Computed values

1. SrNiSi3 (space group I4mm): r²SCAN states at the Fermi level 0.31 per eV per atom
2. Sc4GeCSb (space group Cmcm): r²SCAN states at the Fermi level 0.68 per eV per atom
3. La3PSe2 (space group P-3m1): r2SCAN+rVV10 states at the Fermi level 0.44 per eV per atom
4. BaCu6P4 (space group I4/mmm): r²SCAN states at the Fermi level 0.43 per eV per atom
5. AgAuAl (space group I4mm): r²SCAN states at the Fermi level 0.23 per eV per atom
6. Sc4RhAl12 (space group Im-3m): r²SCAN states at the Fermi level 0.31 per eV per atom
7. Zr2Ag (space group C2/m): r²SCAN states at the Fermi level 0.80 per eV per atom
8. CoRuSb6 (space group C2/m): r²SCAN states at the Fermi level 0.64 per eV per atom
9. SrPt3Ga6 (space group P2_1/m): r²SCAN states at the Fermi level 0.40 per eV per atom
10. CaCu7O12 (space group Im-3): r²SCAN states at the Fermi level 0.41 per eV per atom
11. Sn3SeS3 (space group Cmcm): r2SCAN+rVV10 states at the Fermi level 0.38 per eV per atom
12. AuAl (space group P2_1/m): r²SCAN states at the Fermi level 0.21 per eV per atom
13. IrAgZn2 (space group P4/mmm): r²SCAN states at the Fermi level 0.26 per eV per atom
14. Ti8Rh3Pd (space group P4/mmm): r²SCAN states at the Fermi level 0.48 per eV per atom
15. NbPd2Pt3 (space group P21/m): r²SCAN states at the Fermi level 0.54 per eV per atom
16. TiNbPd2 (space group P4/mmm): r²SCAN states at the Fermi level 1.04 per eV per atom
17. Ta2Nb3Au (space group P4/mmm): r²SCAN states at the Fermi level 0.95 per eV per atom
18. Ca5V3O12(O2) (space group P6_3/m): r²SCAN states at the Fermi level 0.050 per eV per atom
19. Ba4In5Bi6 (space group Cmc2_1): r2SCAN+rVV10 states at the Fermi level 0.33 per eV per atom
20. Ca2MgAuN (space group P4/mmm): r²SCAN states at the Fermi level 0.48 per eV per atom
21. LaNiSi (space group P-6m2): r²SCAN states at the Fermi level 0.73 per eV per atom
22. Ba3CaPd (space group Pm-3m): r²SCAN states at the Fermi level 0.68 per eV per atom
23. Ca2In3Ga (space group Pmm2): r²SCAN states at the Fermi level 0.42 per eV per atom
24. Co2FeGa (space group P4/mmm): r²SCAN states at the Fermi level 0.25 per eV per atom